{"formula": "lutetium scandium chromium silicide LuScCr₄Si₄", "sg": "P2₁/m", "xc": "r2SCAN meta-GGA", "mass density [g/cc]": 5.88, "energy relative to competing phases [meV/atom]": 96, "cohesive energy of the solid [eV/atom]": 4.50, "DOS at E_F [per eV per atom]": 0.36}
{"formula": "Pt-Cu-Hg compound Pt₂CuHg₂", "sg": "I4/mmm", "xc": "r2SCAN meta-GGA", "mass density [g/cc]": 16.69, "cohesive energy of the solid [eV/atom]": 3.25, "DOS at E_F [per eV per atom]": 0.344}
{"formula": "K₂CuMn₂(SH)S₃", "sg": "Aem2", "xc": "r2SCAN meta-GGA", "mass density [g/cc]": 3.06, "energy relative to competing phases [meV/atom]": 40, "cohesive energy of the solid [eV/atom]": 3.60}
{"formula": "barium iridium telluride BaIrTe₃", "sg": "Pc", "xc": "r2SCAN meta-GGA", "mass density [g/cc]": 6.94, "energy relative to competing phases [meV/atom]": 113, "cohesive energy of the solid [eV/atom]": 4.14, "DOS at E_F [per eV per atom]": 0.12}
{"formula": "Fe-Pd-Sn compound Fe₂PdSn", "sg": "I4/mmm", "xc": "r2SCAN meta-GGA", "mass density [g/cc]": 9.32, "energy relative to competing phases [meV/atom]": 201, "cohesive energy of the solid [eV/atom]": 4.22, "DOS at E_F [per eV per atom]": 0.51}
{"formula": "tin niobium selenide SnNbSe₄", "sg": "P2/m", "xc": "r²SCAN+rVV10", "mass density [g/cc]": 6.04, "energy relative to competing phases [meV/atom]": 28, "cohesive energy of the solid [eV/atom]": 4.21, "DOS at E_F [per eV per atom]": 0.12}
{"formula": "Ag5SbPON", "sg": "P1", "xc": "r²SCAN+rVV10", "mass density [g/cc]": 7.85, "energy relative to competing phases [meV/atom]": 46, "cohesive energy of the solid [eV/atom]": 3.71, "DOS at E_F [per eV per atom]": 0.18}
{"formula": "titanium chromium boride TiCrB₄", "sg": "P6/mmm", "case": "non-spin-polarized", "xc": "r2SCAN meta-GGA", "mass density [g/cc]": 4.99, "cohesive energy of the solid [eV/atom]": 6.15, "DOS at E_F [per eV per atom]": 0.497}
{"formula": "gallium niobium molybdenum oxide GaNbMoO₇", "sg": "Pc", "xc": "r²SCAN+rVV10", "mass density [g/cc]": 5.47, "energy relative to competing phases [meV/atom]": 45, "cohesive energy of the solid [eV/atom]": 5.94}
{"formula": "ZnAuF3", "sg": "P-1", "xc": "r2SCAN meta-GGA", "mass density [g/cc]": 7.99, "energy relative to competing phases [meV/atom]": 47, "cohesive energy of the solid [eV/atom]": 3.34, "DOS at E_F [per eV per atom]": 0.04}
{"formula": "V-Pd compound V₄Pd", "sg": "I4/m", "xc": "r²SCAN+rVV10", "mass density [g/cc]": 7.70, "energy relative to competing phases [meV/atom]": 15, "cohesive energy of the solid [eV/atom]": 4.96, "DOS at E_F [per eV per atom]": 1.00}
{"formula": "Ti2WO7", "sg": "P2/c", "xc": "r²SCAN+rVV10", "mass density [g/cc]": 5.99, "energy relative to competing phases [meV/atom]": 39, "cohesive energy of the solid [eV/atom]": 6.74}
{"formula": "CoSn₂O₂F₃", "sg": "C2/m", "xc": "r²SCAN+U+rVV10", "mass density [g/cc]": 5.53, "energy relative to competing phases [meV/atom]": 293, "DOS at E_F [per eV per atom]": 0.12}
{"formula": "tin chloride SnCl₂", "sg": "Fm-3m", "xc": "r2SCAN meta-GGA", "mass density [g/cc]": 3.82, "energy relative to competing phases [meV/atom]": 69, "cohesive energy of the solid [eV/atom]": 3.03, "expt.": "SnCl2 (Pnma): cohesive energy = 870.6 kJ/mol (standard enthalpy of atomisation at 298 K); SnCl2 (orthorhombic, Pnma): density = 3.95 g/cm³ (298 K)"}
{"formula": "PdO2", "sg": "P42/mnm", "case": "no spin", "xc": "r2SCAN meta-GGA", "mass density [g/cc]": 7.16, "cohesive energy of the solid [eV/atom]": 3.66, "DOS at E_F [per eV per atom]": 0.671, "expt.": "PdO2 (rutile, P42/mnm): density = 7.44 g/cm³ (powder, pycnometric)"}
{"formula": "AgCuFeCrO₄", "sg": "P2/m", "xc": "r²SCAN+U", "mass density [g/cc]": 6.10, "energy relative to competing phases [meV/atom]": 46}
{"formula": "nickel iridium chloride NiIrCl₅", "sg": "C2/c", "xc": "r²SCAN+U+rVV10", "mass density [g/cc]": 4.79, "energy relative to competing phases [meV/atom]": 7}
{"formula": "Y₈C₁₂N₂(N₂)₇(CN₂)₁₂", "sg": "P3", "xc": "r²SCAN+rVV10", "mass density [g/cc]": 2.34, "energy relative to competing phases [meV/atom]": 136, "cohesive energy of the solid [eV/atom]": 6.19, "DOS at E_F [per eV per atom]": 0.06}
{"formula": "potassium silver nickel telluride K₄Ag₃NiTe₄", "sg": "P-42m", "xc": "r2SCAN meta-GGA", "mass density [g/cc]": 4.90, "energy relative to competing phases [meV/atom]": 104, "cohesive energy of the solid [eV/atom]": 2.79}
{"formula": "FeRhO₂(SO₄)", "sg": "P2/c", "xc": "r²SCAN+U+rVV10", "mass density [g/cc]": 5.03, "energy relative to competing phases [meV/atom]": 176, "DOS at E_F [per eV per atom]": 0.17}
{"formula": "lithium telluride Li₃Te₂", "sg": "C2", "xc": "r2SCAN meta-GGA", "mass density [g/cc]": 3.73, "energy relative to competing phases [meV/atom]": 20, "cohesive energy of the solid [eV/atom]": 2.91}
{"formula": "La-Co-Ni-Ir compound LaCoNiIr₃", "sg": "P-6m2", "xc": "r2SCAN meta-GGA", "mass density [g/cc]": 14.04, "energy relative to competing phases [meV/atom]": 44, "cohesive energy of the solid [eV/atom]": 6.16, "DOS at E_F [per eV per atom]": 0.73}
{"formula": "nickel cobalt sulfide NiCo₃S₄", "sg": "R3m", "xc": "r²SCAN+rVV10", "mass density [g/cc]": 5.14, "energy relative to competing phases [meV/atom]": 92, "cohesive energy of the solid [eV/atom]": 4.43, "DOS at E_F [per eV per atom]": 0.38}
{"formula": "calcium iron germanide CaFe₂Ge₂", "sg": "C2/m", "xc": "r2SCAN meta-GGA", "mass density [g/cc]": 5.75, "energy relative to competing phases [meV/atom]": 48, "cohesive energy of the solid [eV/atom]": 4.14, "DOS at E_F [per eV per atom]": 0.35}